Formula	Symmetry	Case	Functional	Remark	Result
TiCuAl	P-6m2	(11-20) surface, 4.2 Å film	LDA	-	calculated energy gap 0.0 eV
In3 P2 Sb1	No. 119	-	r²SCAN	-	ω$_{max}$(Γ) of the simulation cell 314.9 cm⁻¹
Cr5 Mg1 S8	No. 119	-	TM	-	mean density of states in a window of roughly ±0.4 eV centred on E$_{F}$ 0.296 states/eV per atom; spin polarization ratio near the Fermi energy 98.03 %; maximum local spin moment 3.503 μB
F1 Fe1 O3 Te1	No. 14	neutral interstitial Cu ($\mathrm{Cu_{i}}$), 48-site supercell	HSE06	not the ground state	calculated largest energy gap near the Fermi level 1.387 eV; calculated energy gap between occupied and unoccupied states 0.809 eV; M$_{tot}$ per cell 39 μB; maximum local spin moment 4.194 μB